DFT (PBE) gives NiAs-type VP a density of states within about 0.2 eV of the Fermi energy of 0.600 states/eV per atom.
r²SCAN+rVV10+SOC gives the neutral Pb vacancy (V(Pb)) in PbSiGe2 (space group Pmn2_1) (32-atom cell, from the pure elements) (remark: doubtful: it includes the strain energy of another functional's geometry) an E_form of 1.9 eV.
r2SCAN meta-GGA gives the (001) surface of CdCl2 (space group Pnnm) (3.9 Å film) a specific surface energy of 0.2 J/m².
r2SCAN meta-GGA gives Ti4Ge2Ni5Si (space group C2) an E_f of -0.4 eV atom⁻¹.